Rh(CH₂CHCH₂)(CO)₂* → Rh(CO)₂* + CH₂CHCH₂* on NH-precovered Rh(111) (6.0 NH/nm²), 1.01 nm² surface supercell by rev-vdW-DF2 (remark: this method missed its lab check on clean surfaces' barriers; the layer rearranges into a higher form than its reference, and a lower one may exist; the barrier may be too high, as the path starts above the reactants' lowest state; DFT didn't follow the whole path) -> activation energy (Ea) relative to the adsorbed reactant state 1.32 eV
4H polytype of SiC (P6₃mc) in which oxygen occupies 1.56% of the silicon sites (7.6×10²⁰ dopants per cm³), ordered neutral dopants, h site next to 4 C, undoped-host r2SCAN lattice, site symmetry Cs, no SOC by HSE06 on r2SCAN geometries (remark: not checked against measurements; another form is close in energy, and other methods may prefer it) -> calculated mean position of the lowest impurity band in the minority spin channel within the gap above E_VBM 2.24 eV, calculated bottom of the lowest minority-spin impurity band in the gap, above the valence band edge 2.06 eV, calculated lowest minority-spin in-gap IB top above the VBM 2.32 eV, electron occupation of the lowest spin-down (minority) impurity band in the gap 0.0 %, PDOS weight on O of the lowest minority-spin in-gap impurity state 9 %, contribution from atoms neighbouring the O impurity to the lowest-lying minority-spin defect band in the gap 45 %
bare Pt(111) slab, Ti atom (in Cl2Ti; bonded to 2 Cl, and to 4 Pt of the surface) of the adsorbed product of the step TiCl3* → TiCl2* + Cl* (earlier: TiCl4 dissociates at its bond to Cl), coverage 0.94 × 10¹⁴ cm⁻² by r2SCAN+rVV10 (remark: the program warned about the relaxation's electronic state; the product may have lower forms) -> Ti-Cl bond distance 2.22 Å, distance from Ti to the nearest surface Pt atom 2.39 Å, d_max(Ti–Pt_surf) 3.10 Å, height along the surface normal, measured from the adsorbate-free slab's topmost heavy atom 2.0 Å
clean Si₀.₂₅Ge₀.₇₅(001)-(2×1) surface, gain peak (mostly the Si-H stretch of SiH bonded to two Ge and Si) in the infrared difference spectrum (after less before, reacting groups only, field normal to the surface, 20 cm-1 line width) of the step AsH3(g) → AsH2* + H* (at the two atoms of one dimer (bare Si and bare Si)), 2.5 nm² supercell by r2SCAN+rVV10 (remark: the product may have lower forms) -> vibrational frequency in the harmonic approximation 2159 cm-1